According to GGA-PBEsol, GaSb [No. 205] has a ΔH_f of -0.1 eV atom⁻¹. Measurements on GaSb (cubic, F-43m) find a formation enthalpy of -42 kJ/mol. At the GGA-PBEsol level, HfTa2NbN4 [No. 10] shows a ΔH_f of -1.3 eV atom⁻¹. According to GGA-PBEsol, Sr2GaTaO6 [P4/mbm] has a ΔH_f of -2.9 eV atom⁻¹. According to WC, AlNbO4 [P21/c] (remark: doubtful: it includes the strain energy of another functional's geometry) has a ΔH_f of -2.7 eV atom⁻¹. At the PET-OMat-S (machine-learned potential) level, Pb3Ti2S7 [No. 139] shows a ΔH_f of -0.7 eV atom⁻¹. According to GGA-PBE, Sc3Al2N5 [Immm] (remark: doubtful: it includes the strain energy of another functional's geometry) has a ΔH_f of -1.5 eV atom⁻¹. At the LDA level, ZnSnO2 [No. 6] (remark: doubtful: it includes the strain energy of another functional's geometry) shows a ΔH_f of -1.3 eV atom⁻¹. At the PBE+D3(BJ) level, CdSe5 [No. 31] shows a ΔH_f of 0.1 eV atom⁻¹. At the PBE+D3(BJ) level, WVS4 [No. 187] shows a ΔH_f of -1.0 eV atom⁻¹. According to rev-vdW-DF2, SbBN2 [No. 187] has a ΔH_f of 1.4 eV atom⁻¹. According to SevenNet-l3i5 (machine-learned potential), YLu2F9 [No. 164] has a ΔH_f of -4.2 eV atom⁻¹. According to GGA-PBEsol, ordered ZnSe0.8Te0.2 [No. 119] has a ΔH_f of -0.6 eV atom⁻¹. According to GGA-PBEsol, Li3Ag3H5Br [No. 156] has a ΔH_f of -0.1 eV atom⁻¹. According to GGA-PBE, AuCuFe2Bi2 [No. 115] has a ΔH_f of 0.3 eV atom⁻¹. According to GGA-PBE, PrCo10Ga3 [Fmm2] has a ΔH_f of -0.2 eV atom⁻¹. According to GGA-PBE, InSn [No. 21] (remark: doubtful: it includes the strain energy of another functional's geometry) has a ΔH_f of 0.1 eV atom⁻¹. According to LDA, CoPtNiSi6 [No. 156] (remark: doubtful: it includes the strain energy of another functional's geometry) has a ΔH_f of -0.5 eV atom⁻¹. According to GGA-PBEsol, MoRuSiGe [No. 25] (remark: doubtful: it includes the strain energy of another functional's geometry) has a ΔH_f of -0.3 eV atom⁻¹. At the MACE-MPA-0+D3(BJ) (machine-learned potential) level, MgSiAs2O8 [No. 38] shows a ΔH_f of -1.8 eV atom⁻¹. According to PBE+U, Sr3IrFeO6 [No. 167] has a ΔH_f of -2.4 eV atom⁻¹. At the LDA level, BaRbFe4As4 [No. 65] (remark: doubtful: it includes the strain energy of another functional's geometry) shows a ΔH_f of -0.5 eV atom⁻¹. At the vdW-DF level, ZnSn5O6 [No. 8] (remark: doubtful: it includes the strain energy of another functional's geometry) shows a ΔH_f of -1.3 eV atom⁻¹. At the GGA-PBE level, ordered Hf0.5Ti0.5W2 [No. 216] shows a ΔH_f of -0.1 eV atom⁻¹. At the MACE-MPA-0 (machine-learned potential) level, RuMoCN [No. 187] shows a ΔH_f of 0.2 eV atom⁻¹. At the MACE-MPA-0 (machine-learned potential) level, Li2SrSiO4 [No. 152] shows a ΔH_f of -2.8 eV atom⁻¹. At the GGA-PBEsol level, NbTi3Si4 [No. 47] shows a ΔH_f of -0.6 eV atom⁻¹. At the LDA level, LiCuIBr [No. 160] (remark: doubtful: it includes the strain energy of another functional's geometry) shows a ΔH_f of -0.9 eV atom⁻¹. According to SevenNet-l3i5 (machine-learned potential), Li2PCl5 [No. 87] has a ΔH_f of -1.0 eV atom⁻¹. According to GGA-PBEsol, AuPAsCl [R3m] has a ΔH_f of 0.1 eV atom⁻¹. At the PBE+D3 level, Ga5AlSb6 [No. 8] shows a ΔH_f of -0.2 eV atom⁻¹. At the GGA-PBE level, MgMn6Ga3As3 [No. 187] shows a ΔH_f of -0.2 eV atom⁻¹. At the LDA level, ordered WS1.5Se0.5 [No. 164] (remark: doubtful: it includes the strain energy of another functional's geometry) shows a ΔH_f of -0.9 eV atom⁻¹.